crystal; symmetry; system; theory; remark; result
Li4InAsO6; C2; Mo on As's site; r2SCAN with HSE06 band edges; further charges may be stable; "ZPL position for hole capture by a center of charge 0 2.89 eV; E_rel (h⁺ capture at q = 0) 1.07 eV; ⟨ħω⟩ (h⁺ capture, initial q = 0) 76 meV; lower bound on the Huang–Rhys factor S for hole capture in charge state 0 14.2; crossing-point barrier for nonradiative multiphonon hole capture by the center in charge state 0 0.77 eV; emission peak energy for radiative hole capture in charge state 0 1.82 eV"
W3Se4S2; P-6m2; W vacancy, site 2h at 1/3 2/3 0.32; r2SCAN+rVV10 with HSE06 band edges; The perfect crystal gains by a distortion that a defect or a carrier set off in another calculation, so it is probably unstable at 0 K, and these numbers are for the undistorted form; "ZPL position for hole capture by a center of charge -1 0.77 eV; E_rel (h⁺ capture at q = -1) 0.07 eV; emission peak energy for radiative hole capture in charge state -1 0.70 eV; photoluminescence linewidth at 300 K for recombination of a valence-band hole with the defect in charge state -1 0.14 eV"